Computed values

| Compound | Space group | Theory | Mean interband ε″ (800–2500 nm) |
|---|---|---|---|
| monoclinic NiRh2Se4 | C2/m, no. 12 | DFT (r2SCAN) | 32 |